DFT results

GGA-PBE run on tetragonal dimanganese antimonide finished: calculated energy gap = 0.00 eV
DFT-LDA run on Ta₃VO₁₀ in Pm, on the lattice of Ta3NbO10 finished: calculated energy gap = 1.63 eV